1. methylated amorphous SiO2 (a model of SiOCH), with 2.8 Si-CH3 and 1.4 OH per nm², reaction C6H15OSi* + H* → C6H16OSi at a full inhibitor layer of butyl(dimethylamino)dimethylsilane (bound by SiMe2(nBu)(NMe2) + H* → SiC6H15* + C2H7N; 0.7 per nm²), 1.45 nm² cell: ωB97M-V//r2SCAN+rVV10 (remark: r2SCAN+rVV10 missed its lab check on layers' densities and losses; from a constrained structure, not a true saddle; one patch of a glass that a learned potential made; the products lie above the transition state; the saddle may be that of another motion; the slab may have a lower form) activation energy E_a 5.67 eV
2. bare Ru(0001), tetrakis(dimethylamido)titanium adsorbed on a full inhibitor layer of acetylacetone (enol) (bound by Hacac → C5H7O2* + ½ H2; 2.5 per nm²), less one molecule per cell,, 1.57 nm² cell: rev-vdW-DF2//r2SCAN+rVV10 (remark: not checked against measurements) adsorption energy for molecular (undissociated) adsorption, negative if favourable -0.77 eV
3. hydroxylated wurtzite ZnO(0001), with 5.6 bridging OH per nm², surface Zn atom (bonded to 4 O, and to Cl of the adsorbate; 1.0 Å below the adsorbate-free surface's top heavy atom) beside the adsorbed product of the step O-H* + MoO2Cl2 → O-MoO2Cl* + HCl, coverage 0.92 per nm²: HSE06 ΔSCF on r2SCAN+rVV10 geometries (remark: its lab check passed, but had no case like this; the slab has an unscreened polarization field; the slab's own field lowers the top's lines by roughly 0.2 eV against the substrate's; its calibration, in a metal, may not carry over; the product may have lower forms) binding energy E_b of the zinc 2p3/2 level with respect to the vacuum level of the surface without adsorbates (calibrated to one measured line) 1024.50 eV
4. gas-phase reaction ZnEt2 + HF → ZnEtF + C2H6: r2SCAN-D4//PBE0-D3(BJ) (remark: not checked against measurements) enthalpy change of the reaction at 298 K -122.4 kJ/mol
5. gas-phase reaction ZrCpI3 → ZrCpI2 + I: PBE0-D3(BJ) (remark: not checked against measurements) BDE_298 310.5 kJ/mol, reaction entropy ΔS_r (298 K, 1 bar) 133 J/(mol K)
6. Si–O bond-breaking reaction between H2O and the organosilicate low-k model compound Si(CH3)2F-OSiH3 in the aqueous phase, associative reaction in pure water with 3 more waters included explicitly: PBE0-D3(BJ)/SMD//B3LYP-D4 (remark: this method missed its lab check) Gibbs energy change ΔG for forming the prereaction complex from the separated reactants at 25 °C 24.4 kJ/mol, free energy of activation from the separated reactants to the first transition state at 25 °C (Si–O bond formation with 2 hydrogen transfers) 103.0 kJ/mol, Gibbs energy of the addition intermediate at 25 °C measured from the isolated reactants 93.1 kJ/mol, free energy of the product complex with respect to the isolated reactants at 25 °C 24.6 kJ/mol
7. C (Fd-3m), Mn on C's site, charge -1, no free-carrier scattering: PBEsol (partly with r2SCAN force constants) + T-matrix and Boltzmann transport (remark: the same calculation in r2SCAN missed its lab check on dopants that give free carriers; from a small supercell, whose images affect the defect strongly) 300 K lattice thermal conductivity at a defect density of 1E17 cm-3 2290 W/mK, κ_lat(300 K) at a defect concentration of 1×10¹⁸ cm⁻³ 2140 W/mK, k_L (300 K, defect conc. 1e19 cm⁻³) 1530 W/mK, lattice thermal conductivity κ_L (300 K, 1e20 defects/cm³) 610 W/mK
8. MoCl5_ads + BH2_ads → MoCl4_ads + BH2Cl_ads over Mo(111): r2SCAN+rVV10//rev-vdW-DF2 (remark: this method puts whole depositions too far uphill) energy change of the surface reaction, each species adsorbed on its own 0.62 eV